At the PBE level, monoclinic Ge2Sb2Se5 (Cm, No. 8) (remark: doubtful: it includes the strain energy of another functional's geometry) shows an E_form of -0.2 eV atom⁻¹.
According to revPBE, monoclinic LaLuTaAsO8 (Cm, No. 8) has an E_form of -2.6 eV atom⁻¹.
In experiments on WS2 (P63/mmc), the formation enthalpy is -259.4 kJ/mol (C7, 298.15 K). At the PW91 level, 2H-tungsten disulphide (P6_3/mmc, No. 194) (remark: doubtful: it includes the strain energy of another functional's geometry) shows an E_form of -0.8 eV atom⁻¹.
According to MACE-MPA-0 (machine-learned potential), orthorhombic Tl6TaNbS4Se4 (Cmm2, No. 35) (remark: doubtful: it relaxed to a cell whose proportions differ from the given one's by over 8%) has an E_form of -0.6 eV atom⁻¹.
According to PET-MAD-S 1.6 (machine-learned potential), SrLaBi (I4/mmm) has an E_form of -0.9 eV atom⁻¹.
At the PBE level, TaVO5 (P2/m) (remark: doubtful: it includes the strain energy of another functional's geometry) shows an E_form of -2.5 eV atom⁻¹.
At the PW91 level, an ultrathin sheet of hexagonal NbSSe (P6_3mc, No. 186) (1-layer-thick film) (remark: doubtful: it includes the strain energy of another functional's geometry) shows an E_form of -1.0 eV atom⁻¹.
According to PET-OMat-S (machine-learned potential), RhPb2 (I4/mcm) has an E_form of -0.1 eV atom⁻¹.
Experimentally, NbS2 (phase not stated) has a formation enthalpy of -356 kJ/mol (298.15 K). At the r2SCAN+rVV10 level, 3R-niobium disulphide shows an E_form of -1.3 eV atom⁻¹.
Experiment gives Ta2O5 (β, orthorhombic) a formation enthalpy of -2047.3 kJ/mol. At the SCAN level, orthorhombic tantala (Ta2O5) (Cmmm, No. 65) (remark: doubtful: it includes the strain energy of another functional's geometry) shows an E_form of -3.1 eV atom⁻¹.
According to PBE, orthorhombic InGaAl6 (Immm, No. 71) (remark: doubtful: it includes the strain energy of another functional's geometry) has an E_form of 0.1 eV atom⁻¹.
According to PBE+D3, an ultrathin sheet of monoclinic Bi2Sb2STe5 (Pm, No. 6) (1-layer-thick film) (remark: doubtful: it includes the strain energy of another functional's geometry) has an E_form of -0.1 eV atom⁻¹.
According to LDA, a sheet of AlGa2Se2S has an E_form of -0.7 eV atom⁻¹.
According to r²SCAN, tetragonal BaSrZrSnO6 (I-4, No. 82) has an E_form of -3.1 eV atom⁻¹.
At the optB88-vdW level, monoclinic Sn2Ge2Te3S3 (P2_1, No. 4) (remark: doubtful: it includes the strain energy of another functional's geometry) shows an E_form of -0.3 eV atom⁻¹.
According to r²SCAN, mercury indium sulfide thiospinel has an E_form of -0.7 eV atom⁻¹.
According to PBE, tetragonal Ta2Ti2PN3 (I4/mmm, No. 139) (remark: doubtful: it includes the strain energy of another functional's geometry) has an E_form of -1.0 eV atom⁻¹.
According to PBE, orthorhombic TiW2 (Fmmm, No. 69) (remark: doubtful: it includes the strain energy of another functional's geometry) has an E_form of 0.0 eV atom⁻¹.
At the MACE-MPA-0 (machine-learned potential) level, cubic Li2AgAl (F-43m, No. 216) shows an E_form of -0.3 eV atom⁻¹.
According to r²SCAN, tetragonal Ag2ReTcO8 (I-4, No. 82) has an E_form of -1.3 eV atom⁻¹.
At the WC level, monoclinic NiCr2Te4 (C2/m, No. 12) (remark: doubtful: it includes the strain energy of another functional's geometry) shows an E_form of -0.1 eV atom⁻¹.
Experiment gives WTe2 (Pmn21) a formation enthalpy of -38 kJ/mol (single crystal, 298.15 K, fluorine combustion calorimetry). According to r2SCAN+rVV10, 2H-tungsten telluride (P6_3/mmc, No. 194) (remark: doubtful: it includes the strain energy of another functional's geometry) has an E_form of -0.1 eV atom⁻¹.
According to PET-OMAD-S (machine-learned potential), an ultrathin sheet of Bi2Sb2TeSe5 has an E_form of -0.3 eV atom⁻¹.
According to MACE-MPA-0 (machine-learned potential), a sheet of Ga3TeSeS has an E_form of -0.5 eV atom⁻¹.